Computed values

- ScC [Pnma]: DFT-PBEsol formation energy per atom -0.54 eV atom⁻¹